We ran r²SCAN+rVV10 on the (121) face of orthorhombic (BF₃)(PF₃) [P2₁2₁2₁] and found that its surface energy is 0.09 J/m².